DFT results

CaBiTaO₆ (P3̄1c, trigonal) by HSE06 hybrid DFT -> theoretical band gap Eg 3.17 eV
Ni₅Pt₄Au (P4/mmm, tetragonal) by r2SCAN meta-GGA -> Drude plasma energy ħΩ_p 5.92 eV, RMS Fermi velocity 4.19 ×10⁵ m/s, ρλ 7.87 ×10⁻¹⁶ Ω m², minimum plasma frequency 5.05 eV, highest plasma frequency ωp in any direction 6.31 eV, product of bulk resistivity and mean free path (ρ0λ) along the optimal axis 6.54 ×10⁻¹⁶ Ω m²
Na₂Ba₆Nb₂O₉(PO₄)₂ (P3̄m1, trigonal) by r2SCAN meta-GGA -> mean Bader atomic volume of sodium 7.5 Å³, mean Bader atomic volume of barium 23.1 Å³, mean Bader atomic volume of niobium 8.8 Å³, mean Bader atomic volume of phosphorus 2.8 Å³, mean Bader atomic volume of oxygen 14.7 Å³
Ca₂La₃NpN₆ (P1̄, triclinic) by r2SCAN meta-GGA -> mean atomic volume 16.8 Å³/atom
CsSrPS₄ (P2₁/m, monoclinic) by r2SCAN+rVV10 -> electron effective mass along the b axis 0.57 m_e, electron effective mass along a direction 10° from [001] 0.72 m_e, electron effective mass m* along a direction tilted 10° from the reciprocal axis a* 1.0 m_e
Ac₂(CN₂)NCl (Cmmm, orthorhombic) by r2SCAN meta-GGA -> hole effective mass along c 0.72 m_e, hole eff. mass (b direction) 3.6 m_e, a-axis hole effective mass 4.8 m_e
Zr₅FeSb₂ (I4/mcm, tetragonal) by r2SCAN meta-GGA -> magnetic moment 0.35 μB per atom
TaPd2Pt (I-4m2) by r2SCAN meta-GGA (remark: metallic, and in good metals electrons carry most of the heat) -> Pugh's ratio B/G 2.42, longitudinal sound velocity 4.94 km s⁻¹, transverse speed of sound 2.55 km s⁻¹, average speed of sound 2.86 km s⁻¹, ΘD 342 K, minimum lattice contribution to the thermal conductivity 0.91 W/m-K
Hf2Ni21B6 (Fm-3m) by r2SCAN meta-GGA -> D(EF) 0.66 per eV per atom
La₂Pd₆B (R3̄m, rhombohedral) by r2SCAN meta-GGA -> mean atomic volume 17.5 Å³/atom
Sc₂ZnGa₃ (P3m1, trigonal) by r2SCAN meta-GGA -> stiffness coefficient c11 189 GPa, stiffness coefficient c12 58.1 GPa, stiffness coefficient c13 47.0 GPa, stiffness coefficient c33 143 GPa, stiffness coefficient c44 80.4 GPa, stiffness coefficient c14 2.5 GPa
CaRh₂Ga₂ (P4/nmm, tetragonal) by r2SCAN meta-GGA -> mean Bader atomic volume of calcium 13.6 Å³, mean Bader atomic volume of rhodium 22.6 Å³, mean Bader atomic volume of gallium 15.7 Å³
YNiAuSi₂ (I4̄m2, tetragonal) by r2SCAN meta-GGA -> ε2 at 0.5 eV excluding the intraband (Drude) term 24, ε2 at 0.75 eV excluding the intraband (Drude) term 31, ε2 at 1 eV excluding the intraband (Drude) term 24, ε2 at 1.25 eV excluding the intraband (Drude) term 17, ε2 at 1.5 eV excluding the intraband (Drude) term 14, ε2 at 2 eV excluding the intraband (Drude) term 12
zinc-blende cadmium selenide (F4̄3m, cubic) by r2SCAN + SOC -> valence-band split-off energy 0.35 eV, magnitude of the valence-band spin splitting 1 meV, spin splitting ΔCB 0.00 meV
Ti₂Ni₂Sn (P4/mbm, tetragonal) by r2SCAN meta-GGA (remark: metallic, and in good metals electrons carry most of the heat) -> Pugh's ratio B/G 2.18, longitudinal sound velocity 5.83 km s⁻¹, transverse speed of sound 3.11 km s⁻¹, average speed of sound 3.47 km s⁻¹, ΘD 422 K, minimum lattice contribution to the thermal conductivity 1.1 W/m-K
ZnSn₂O₂(PO₄)₂ (Fdd2, orthorhombic) by r2SCAN shifted to the HSE06 gap -> index of refraction along a at a wavelength of 589 nm 1.76, RI at 589 nm (along b) 1.74, refractive index along the c axis at 589 nm 1.73
In2GaSe4 (I-42m) by r2SCAN+rVV10 -> indium 5s occupation number per atom 1.2, occupied In 5s band center relative to the Fermi level -6.17 eV, indium 5p occupation number per atom 1.5, gallium 4s occupation number per atom 1.0, occupied Ga 4s band center relative to the Fermi level -8.81 eV, gallium 4p occupation number per atom 1.7
EuBi2O4Br (P4/mmm) by r2SCAN meta-GGA -> modulus of elasticity in shear 39.0 GPa, Young's modulus 98.9 GPa, Poisson's ratio σ 0.27, crystal density 8.33 g/cm3, bulk modulus under hydrostatic loading 64.0 GPa, universal elastic anisotropy index 1.5
Sc6Co5Ru (Immm) by r2SCAN meta-GGA -> d ln M/d ln V 2.16, bulk modulus under hydrostatic loading 104 GPa
Ta2MoCr (P4/mmm) by r2SCAN meta-GGA -> 450 nm reflectance 53 %, 550 nm reflectance 52 %, 633 nm reflectance 52 %, 650 nm reflectance 53 %
NaBaSc(BO₃)₂ (R3̄, rhombohedral) by r2SCAN meta-GGA -> r2SCAN Eg w/o SOC 4.63 eV
LaZnAsN (R3m) by r2SCAN meta-GGA -> mean Bader atomic volume of lanthanum 21.2 Å³, mean Bader atomic volume of zinc 15.0 Å³, mean Bader atomic volume of arsenic 30.1 Å³, mean Bader atomic volume of nitrogen 16.8 Å³
C₁₆H₁₃BrN₂O₄S (P1̄, triclinic) by r2SCAN+rVV10 -> effective mass of holes at 2° to the c-axis 1.5 m_e, hole mass 7° off the bc-plane normal 4.0 m_e, hole effective mass mh* at 2° from the b* axis 28 m_e
Ca₃Pt₂Ag (Cmmm, orthorhombic) by r2SCAN meta-GGA -> platinum 5d occupation number per atom 9.5, occupied Pt 5d band center relative to the Fermi level -2.81 eV, silver 4d occupation number per atom 9.9, occupied Ag 4d band center relative to the Fermi level -5.24 eV